TM gives Er substituting for Lu in zircon-type LuVO4 (I41/amd) (1 in 6) a total spin magnetic moment of the cell of 3 μ_B and a largest on-site spin moment of 2.913 μ_B.